First-principles data

When AgErSn (P-62m) is calculated with r²SCAN, the mean Bader charge (Er) is 1.54 e, the mean Bader charge (Ag) is -0.53 e and the mean Bader charge (Sn) is -1.01 e.

When ThCuPO (P4/nmm) is calculated with r²SCAN, the states at the Fermi level is 0.035 per eV per atom.

We ran r2SCAN+U on KO7V3 (C2/m) and found that its magnetisation is 0.16 T.

When GaMn2Ni3 (P-3m1) is calculated with r²SCAN, the nearest neighbours (Ni–Ga) is 2.49 Å and the nearest neighbours (Mn–Ni) is 2.50 Å.